Calculated properties

DFT (r2SCAN) run on Rb3K2LiSb2 (R-3m, No. 166) finished: crystallographic density D_x = 3.054 g cm⁻³, average nearest-neighbour interatomic distance = 3.294 angstrom, a = 6.122 angstrom, cell length c = 29.40 angstrom, ⟨d_NN⟩ (Li site, 2-fold coordination) = 2.634 angstrom
PET-OMat-S+D3(BJ) (machine-learned potential) run on CIP (Pmmn, No. 59) finished: E_f = 0.9 eV per atom
hybrid DFT (HSE06) run on MgIr2CoC (P4/mmm, No. 123) finished: E_f = -0.2 eV per atom
DFT (r2SCAN) run on RuGa (Immm) finished: compression modulus = 202 GPa
MACE-MPA-0 (machine-learned potential) run on Mn6NiBi2 (P-62m), -3% biaxial strain in the (10-10) plane, other dimensions held finished: E_strained − E_unstrained = 15.82 meV atom⁻¹, avg. in-plane stress (+ = tension) = -5.469 GPa
DFT (LDA) run on HfWS2Te2 (P3m1, No. 156) (remark: doubtful: it includes the strain energy of another functional's geometry) finished: E_f = -0.7 eV per atom
DFT (PBEsol) run on BaLuLiS2Te (Cmcm, No. 63) finished: V/N = 26 Å³/atom
hybrid DFT (HSE06) run on Bi6O8S (R-3) finished: calculated bandgap energy = 2.9 eV
DFT (PBEsol) run on La2AgSi2 (C2/m, No. 12) finished: electronic density of states near the Fermi level (within about 0.2 eV) = 0.628 states/eV per atom
hybrid DFT (HSE06) run on Fe2PtPdNi2 (P4/mmm, No. 123) (remark: doubtful: it relaxed to a cell whose proportions differ from the given one's by over 8%) finished: electronic density of states near the Fermi level (within about 0.2 eV) = 0.361 states/eV per atom, spin polarisation near the Fermi level = -46.62 %, G_H = 62.22 GPa, polycrystalline Young's modulus (Hill) = 167.3 GPa, elastic stiffness coefficient c11 = 282.6 GPa, elastic stiffness coefficient c12 = 89.92 GPa
rev-vdW-DF2 run on GaBN2 (P-6m2, No. 187), 1 GPa (remark: doubtful) finished: m_h* (harmonic average over directions) = 0.514 m0
DFT (LDA) run on Mn2AgSnTe4 (I-42m, No. 121) finished: net magnetization = 0.0 μB/atom
DFT (r2SCAN) run on Sr2CaCoS6 (P21/c) finished: compression modulus = 56 GPa
DFT (LDA) run on ScSiIO6 (P312, No. 149) finished: lowest photon energy hν with α ≥ 10 μm⁻¹ = 2.116 eV, spectral reflectance at 589 nm = 32.94 %, refractive index n (λ = 589 nm) = 3.636, k (589 nm) = 0.441, refractive index n (λ = 193 nm) = 1.539, k (193 nm) = 1.580
DFT (r2SCAN) run on BeAg2SnTe4 (Ama2, No. 40) finished: V/N = 31 Å³/atom
DFT (PBEsol) run on BeO (P42/mnm), +3% biaxial strain in the (100) plane, other dimensions held finished: lowest photon energy hν with α ≥ 10 μm⁻¹ = 7.264 eV, spectral reflectance at 589 nm = 7.614 %, refractive index n (λ = 589 nm) = 1.762, k (589 nm) = 0.000, refractive index n (λ = 193 nm) = 2.022, k (193 nm) = 0.003; vs experiment: unstrained BeO (hexagonal, P63mc): refractive index = 1.72 (at 589 nm)
PET-OMat-S (machine-learned potential) run on Ni6AgAuZn4 (I4/mmm, No. 139) finished: softest optical mode frequency at q = 0 (negative if unstable) = 77.15 1/cm
optPBE-vdW run on FeCo2Sn (P4/mmm, No. 123), -0.8% (001) biaxial strain finished: V/N = 14 Å³/atom
DFT (PBEsol) run on Fe4NiGa5 (P4/mmm, No. 123) finished: E_f = -0.2 eV per atom
SCAN run on HfNiGe2 (Pmn21, No. 31), +3% (100) biaxial strain finished: electronic density of states near the Fermi level (within about 0.2 eV) = 0.426 states/eV per atom
PET-OMat-S (machine-learned potential) run on Be3PbS4 (P-43m, No. 215) finished: E_f = -0.6 eV per atom
DFT (PBEsol) run on CuSn2Te3 (Immm, No. 71), +1.2% axial strain in the [100] direction finished: V/N = 27 Å³/atom
PBEsol+SOC run on BaAu2 (P6/mmm, No. 191) finished: electronic density of states near the Fermi level (within about 0.2 eV) = 0.329 states/eV per atom
hybrid DFT (HSE06) run on LuTaSe4 (P2/c, No. 13), sheared by +1.8% between the [001] and [010] axes finished: calculated bandgap energy = 1.2 eV